Simulation summary

According to DFT (PBE), HgCdSSe (Pmm2) has a cell volume per atom of 28.3 A^3/atom. According to SevenNet-l3i5+D3(BJ) (machine-learned potential), In$_{4}$Te$_{2}$SeS (P3m1) ((0001) in-plane biaxial strain of -4.5%) has a cell volume per atom of 30.6 A^3/atom.